First-principles data

At the DFT-PBEsol level, a (112̄0) slab of trigonal VGaC₂ (space group P3m1, #156) (8.4 Å thick film) shows an E_vac − E_F of 4.2 eV.
At the DFT (LDA) level, a two-dimensional crystal of tetragonal Fe₂PBr (space group P4mm, #99) (3L) (remark: doubtful) shows an E_vac − E_F of 4.2 eV.
At the rev-vdW-DF2 level, a (001) slab of rocksalt InN (space group Fm3̄m, #225) (7.0 Å thick film) (remark: doubtful) shows an E_vac − E_F of 4.5 eV.
At the DFT-r2SCAN level, a (110) slab of tetragonal Nb₂TaTiC₄ (space group P4mm, #99) (8.8 Å thick film) shows an E_vac − E_F of 3.5 eV.
According to DFT-PBEsol, a (110) slab of orthorhombic CoMnB₄ (space group Pmm2, #25) (9.4 Å thick film) has an E_vac − E_F of 5.3 eV.
According to r2SCAN+D3(BJ), a (110) slab of β-brass (ZnCu) (8.4 Å thick film) has an E_vac − E_F of 4.6 eV.
At the DFT-r2SCAN level, a sheet of TiSnS2Se2 (space group C2/m) (1 layer) shows an E_vac − E_F of 6.0 eV.
According to DFT-PBEsol, the (001) surface of K2PdF4 (space group I4/mmm) (12.8 Å film) has an E_vac − E_F of 3.0 eV.
At the DFT (LDA) level, a (112̄0) slab of rhombohedral Sn₂AsI (space group R3̄m, #166) (8.5 Å thick film) shows an E_vac − E_F of 4.5 eV.
At the DFT-r2SCAN level, the (11-20) surface of CoCuSi4 (space group R-3m) (3.9 Å film) shows an E_vac − E_F of 4.5 eV.
According to DFT-PBEsol, a (100) slab of monoclinic CuAl (space group C2/m, #12) (3.8 Å thick film) has an E_vac − E_F of 4.4 eV.
At the DFT-PBEsol level, the (100) surface of Fe5Ni2 (space group C2/m) (4.1 Å film) shows an E_vac − E_F of 4.7 eV.
According to DFT (LDA), a (010) slab of orthorhombic NiCoB₂ (space group Amm2, #38) (8.8 Å thick film) has an E_vac − E_F of 5.1 eV.
According to vdW-DF-cx, a (100) slab of orthorhombic MoW (space group Cmmm, #65) (11.1 Å thick film) has an E_vac − E_F of 3.5 eV.
At the DFT-PBE level, the (11-20) surface of NiAs-type CrSb (space group P63/mmc) (6.0 Å film) shows an E_vac − E_F of 4.5 eV.
According to DFT (LDA), a sheet of α-TiNI (space group Pmmn) (1 layer) has an E_vac − E_F of 5.5 eV.
At the DFT-PBE level, a (111) slab of ZnLi (approximately 14 Å thick, with Al on the outermost Zn sites) shows an E_vac − E_F of 4.4 eV.
At the vdW-DF2 level, a (112̄0) slab of hexagonal Ti₂PBr (space group P6̄m2, #187) (6.7 Å thick film) shows an E_vac − E_F of 3.7 eV.
According to DFT-PBE, the (100) surface of orthorhombic TiNiSi (space group Pnma) (6.2 Å film) has an E_vac − E_F of 4.6 eV.
According to DFT-PBEsol, a (101̄0) slab of hexagonal MnSe (space group P6₃/mmc, #194) (6.5 Å thick film) (remark: not the ground state) has an E_vac − E_F of 4.8 eV.
According to DFT-PBEsol, a (112̄0) slab of rhombohedral ZrMg (space group R3̄m, #166) (9.1 Å thick film) has an E_vac − E_F of 3.5 eV.
At the PBE+D3(BJ) level, a two-dimensional crystal of trigonal InScSe₃ (space group P3m1, #156) (2L) (remark: doubtful) shows an E_vac − E_F of 3.8 eV.
According to DFT-PBE, a (001) slab of MnP-type NiSi (space group Pnma, #62) (13.8 Å thick film) has an E_vac − E_F of 4.3 eV. Experimentally, NiSi (Pnma) has a work function of 4.82 eV.
At the DFT-PBEsol level, a (110) slab of FeTi (approximately 8 Å thick, with Co on the outermost Fe sites) shows an E_vac − E_F of 4.4 eV.